Calculated properties

GGA-PBEsol gives TlIF6 (R-3m, No. 166) (constrained to the CsIF6 lattice) a theoretical band gap of 3.66 eV.
RPA@r2SCAN gives RbBaHgBi (F-43m, No. 216) a formation energy of -0.69 eV/atom.
r²SCAN predicts that Fe3InSn2 (P6/mmm, No. 191) (at p = 12 GPa) has a density of states within about 0.4 eV of the Fermi level of 0.375 states/eV per atom and a largest spin moment on one atom of 2.206 μB.
r²SCAN predicts that Ba2YInAg2S2Se4 (C2/m, No. 12) (+0.75% uniaxial strain parallel to [100]) has an electron effective mass of 0.25 m_e.